{"formula": "half-Heusler TiNiSi", "xc": "DFT (PBEsol)", "frequency of the lowest Γ-point optical mode (negative values denote imaginary frequencies) [cm⁻¹]": 304.1, "linear birefringence (e-ray index minus o-ray index)": 0.000}
{"formula": "Mn2Pd3Ag3", "sg": "I4mm", "case": "uniaxial strain ∥ [001]: +1.5%, transverse dimensions constant", "xc": "DFT (PBE)", "mean nearest-neighbor separation [angstrom]": 2.779, "minimum distance from Mn to its nearest neighbors [angstrom]": 2.728, "longest Mn bond length in the first coordination shell [angstrom]": 3.017}
{"formula": "Cu2CaSiTe4", "sg": "I-42m", "xc": "PET-OMAD-S (machine-learned potential)", "frequency of the lowest Γ-point optical mode (negative values denote imaginary frequencies) [cm⁻¹]": 22.47}
{"formula": "ordered GaSe0.5S0.5", "case": "nanosheet", "xc": "DFT (PBE)", "calculated band gap Eg [eV]": 2.03}
{"formula": "HgCd2SeTe2", "sg": "I-4m2", "xc": "DFT (PBE)", "lattice parameter along the a axis [angstrom]": 4.601, "c [angstrom]": 19.40, "volumetric mass density [g/cc]": 6.143, "mean nearest-neighbor separation [angstrom]": 2.790}
{"formula": "PbSiGe2", "sg": "P-4m2", "case": "constrained to the SnSiGe2 lattice", "xc": "DFT (LDA)", "electronic density of states near the Fermi level (within about 0.2 eV) [states/eV per atom]": 0.070}
{"formula": "Eu3O2S", "sg": "P-3m1", "xc": "HSEsol", "max. atomic spin moment ms [Bohr magnetons]": 6.708}
{"formula": "La2Sb", "sg": "I4/mmm", "expt.": "a = 4.626, c = 18.06 Å (powder, 298 K, X-ray diffraction), density 6.87 g/cm³ (298 K, X-ray density)", "xc": "DFT (PBE)", "lattice parameter along the a axis [angstrom]": 4.653, "c [angstrom]": 18.23, "volumetric mass density [g/cc]": 6.722, "mean nearest-neighbor separation [angstrom]": 3.323, "minimum distance from Sb to its nearest neighbors [angstrom]": 3.339, "longest Sb bond length in the first coordination shell [angstrom]": 3.424}